At the r2SCAN+rVV10 level, ZrC2O5 (No. 2) shows a volumetric mass density of 3.31 g/cm^3, an energy relative to competing phases of 96 meV per atom, a cohesion energy of 6.56 eV per atom and a density of states at the Fermi energy of 0.01 per eV per atom.

According to r2SCAN+rVV10, vanadium monotelluride (VTe) (No. 166) has a volumetric mass density of 6.39 g/cm^3 and a cohesion energy of 4.22 eV per atom.

According to r2SCAN+rVV10, ZrRhCoTe6 (No. 8) has a volumetric mass density of 7.19 g/cm^3, an energy relative to competing phases of 127 meV per atom, a cohesion energy of 3.98 eV per atom and a density of states at the Fermi energy of 0.39 per eV per atom.

At the r²SCAN level, Ti3VMn2C (Fd-3m) (no spin) shows a volumetric mass density of 5.92 g/cm^3, a cohesion energy of 4.96 eV per atom and a density of states at the Fermi energy of 0.852 per eV per atom.

At the r2SCAN+rVV10 level, Au3YP2 (No. 8) shows a volumetric mass density of 9.45 g/cm^3, an energy relative to competing phases of 91 meV per atom, a cohesion energy of 4.39 eV per atom and a density of states at the Fermi energy of 0.22 per eV per atom.

According to r²SCAN, AlBe2PN4 (No. 31) has a volumetric mass density of 3.27 g/cm^3, an energy relative to competing phases of -16 meV per atom and a cohesion energy of 5.52 eV per atom.

At the r2SCAN+rVV10 level, Ag3Ru2As5 (No. 8) shows a volumetric mass density of 8.64 g/cm^3, an energy relative to competing phases of 59 meV per atom, a cohesion energy of 4.04 eV per atom and a density of states at the Fermi energy of 0.16 per eV per atom.

At the r2SCAN+rVV10 level, 11 Å tobermorite (Ca5Si6O17·5H2O) (No. 8) shows a volumetric mass density of 2.63 g/cm^3, an energy relative to competing phases of 27 meV per atom and a cohesion energy of 5.43 eV per atom. In the lab, Ca5Si6O17(H2O)5 (clinotobermorite, P1) shows a density of 2.61 g/cm³ (X-ray density).

At the r2SCAN+rVV10 level, Ag3Co3Sb4 (No. 6) shows a volumetric mass density of 9.24 g/cm^3, an energy relative to competing phases of 94 meV per atom, a cohesion energy of 3.55 eV per atom and a density of states at the Fermi energy of 0.43 per eV per atom.

At the r²SCAN level, LiTcO4 (Cmcm) shows a volumetric mass density of 3.58 g/cm^3, an energy relative to competing phases of 6 meV per atom and a cohesion energy of 4.99 eV per atom.

At the r2SCAN+rVV10 level, HoOCl (P4/ncc) shows a volumetric mass density of 6.14 g/cm^3 and an energy relative to competing phases of 51 meV per atom.

According to r2SCAN+rVV10, terbium diantimonide (TbSb2) (No. 129) has a volumetric mass density of 8.15 g/cm^3 and a density of states at the Fermi energy of 0.409 per eV per atom.

At the r2SCAN+rVV10 level, NiHfSe4 (P2/m) shows a volumetric mass density of 7.01 g/cm^3, a cohesion energy of 4.54 eV per atom and a density of states at the Fermi energy of 0.314 per eV per atom.

According to r2SCAN+U+rVV10, NbSnCoO6 (No. 150) has a volumetric mass density of 6.40 g/cm^3.

According to r2SCAN+rVV10, AcTlS2 (No. 123) has a volumetric mass density of 7.81 g/cm^3, an energy relative to competing phases of 202 meV per atom and a cohesion energy of 4.63 eV per atom.

At the r2SCAN+U level, WMn2O6 (No. 8) shows a volumetric mass density of 5.29 g/cm^3 and an energy relative to competing phases of 199 meV per atom.

At the r²SCAN level, TiGa2O2 (No. 10) shows a volumetric mass density of 4.90 g/cm^3, an energy relative to competing phases of 71 meV per atom, a cohesion energy of 5.13 eV per atom and a density of states at the Fermi energy of 0.30 per eV per atom.

At the r²SCAN level, Mn6VZr4Si (No. 164) shows a volumetric mass density of 6.43 g/cm^3, an energy relative to competing phases of 62 meV per atom, a cohesion energy of 4.57 eV per atom and a density of states at the Fermi energy of 0.63 per eV per atom.

According to r2SCAN+U, Rb7Cu6O13 (Cmcm) has a volumetric mass density of 3.79 g/cm^3 and an energy relative to competing phases of 62 meV per atom.

According to r²SCAN, Hf2Mn2Ba4O11 (No. 131) has a volumetric mass density of 7.24 g/cm^3, an energy relative to competing phases of 57 meV per atom and a cohesion energy of 6.18 eV per atom.

According to r²SCAN, RuGaO3 (No. 14) has a volumetric mass density of 7.21 g/cm^3, an energy relative to competing phases of 95 meV per atom, a cohesion energy of 5.02 eV per atom and a density of states at the Fermi energy of 0.16 per eV per atom.

According to r2SCAN+U, OsFe2Mn2F15 (No. 15) has a volumetric mass density of 4.40 g/cm^3 and an energy relative to competing phases of 13 meV per atom.

At the r2SCAN+rVV10 level, Bi2Hg3P4 (No. 1) shows a volumetric mass density of 8.42 g/cm^3, an energy relative to competing phases of 16 meV per atom, a cohesion energy of 2.37 eV per atom and a density of states at the Fermi energy of 0.12 per eV per atom.

According to r2SCAN+rVV10, LaCu3O2(CO3) (Pmn21) has a volumetric mass density of 4.45 g/cm^3, an energy relative to competing phases of 93 meV per atom and a cohesion energy of 5.49 eV per atom.

According to r2SCAN+rVV10, MoSnAu2S6 (No. 2) has a volumetric mass density of 6.23 g/cm^3, an energy relative to competing phases of 83 meV per atom and a cohesion energy of 3.96 eV per atom.

According to r2SCAN+rVV10, Zr3CO4 (No. 11) has a volumetric mass density of 6.06 g/cm^3, an energy relative to competing phases of 51 meV per atom, a cohesion energy of 7.69 eV per atom and a density of states at the Fermi energy of 0.03 per eV per atom.

At the r²SCAN level, Mo3VLi2N6 (No. 182) shows a volumetric mass density of 6.52 g/cm^3, an energy relative to competing phases of -40 meV per atom, a cohesion energy of 5.37 eV per atom and a density of states at the Fermi energy of 0.11 per eV per atom.

At the r²SCAN level, ZrVZn (Pmma) shows a volumetric mass density of 6.87 g/cm^3, an energy relative to competing phases of 36 meV per atom, a cohesion energy of 4.12 eV per atom and a density of states at the Fermi energy of 0.84 per eV per atom.

According to r²SCAN, Fe2YGeSi (No. 107) has a volumetric mass density of 6.20 g/cm^3, an energy relative to competing phases of 8 meV per atom, a cohesion energy of 4.93 eV per atom and a density of states at the Fermi energy of 0.27 per eV per atom.

At the r2SCAN+rVV10 level, HgCs2S2 (No. 139) shows a volumetric mass density of 4.21 g/cm^3, an energy relative to competing phases of 30 meV per atom and a cohesion energy of 2.71 eV per atom.

At the r²SCAN level, Ba2Ge (No. 225) shows a volumetric mass density of 4.47 g/cm^3, an energy relative to competing phases of 37 meV per atom and a cohesion energy of 3.25 eV per atom.

At the r2SCAN+rVV10 level, Co2GeTe5 (P2/m) shows a volumetric mass density of 7.52 g/cm^3, an energy relative to competing phases of 100 meV per atom, a cohesion energy of 3.38 eV per atom and a density of states at the Fermi energy of 0.25 per eV per atom.